First-principles data

formula	system	theory	remark	result
N on O's site near the interface of amorphous Al2O3 on amorphous InGaZnO4	2.5 Å into the amorphous InGaZnO4 from interface 1	HSE06	one site in one model; the glass itself may hold the carrier; includes a wider rearrangement of the stack; this method missed its lab check	transition level above valence band of amorphous InGaZnO4 (+1/-1) 1.89 eV
gas-phase reaction Hf(CH3O)3Cp + SiH3NHSiH3 → Hf(N(SiH3)2)(CH3O)2Cp + CH3OH	second reactant: a molecular model of an imide bridge; surface modeled: silicon nitride	transition-state theory with Eckart tunneling on ωB97M-V//ωB97X-D3(BJ)	not checked against measurements	log10 of the rate constant in cm³ molecule⁻¹ s⁻¹ (100 °C, high-pressure limit) -20.9; log10 of the rate constant in cm³ molecule⁻¹ s⁻¹ (200 °C, high-pressure limit) -20.0; log10 of the rate constant in cm³ molecule⁻¹ s⁻¹ (300 °C, high-pressure limit) -19.4; log10 of the rate constant in cm³ molecule⁻¹ s⁻¹ (400 °C, high-pressure limit) -18.9